compound; symmetry; theory; remark; ΔE relative to the P-4m2 configuration [meV atom⁻¹]
ordered Zr0.75Hf0.25O2; No. 121; PBE; doubtful: it includes the strain energy of another functional's geometry; -0.727
ordered MgS0.5Se0.5; No. 216; LDA; -; 1.823